compound & case & method & remark & shortest bond from adsorbate N to surface Ti [Å] & largest adsorption-induced change in C-N bond length [Å] & largest adsorption-induced change in N-H bond length [Å] \\
\hline
HNMe2 adsorbed on bare TiN(111), ending in Ti & coverage 1.08 per nm², intact & r2SCAN+rVV10 & the slab's magnetism is unchecked; the slab's magnetism is probably much exaggerated; at best metastable, as a reacted form is lower in r2SCAN+rVV10 & 2.30 & 0.023 & 0.010 \\